LDA gives Fe2PtNi2 in R-3m (keeping the Fe2CoNi2 lattice) an average DOS within approximately ±0.2 eV of the Fermi level of 0.965 states/eV per atom, a spin polarisation in the vicinity of the Fermi level of -15.75 % and a largest local magnetic moment (spin contribution) of 2.391 μB.

GGA-PBE predicts that ordered Li0.5Na0.5Cl0.5Br0.5 in R3m (+3% biaxial strain in (0001), no Poisson relaxation) has a total (electronic + ionic) dielectric constant of 34.4.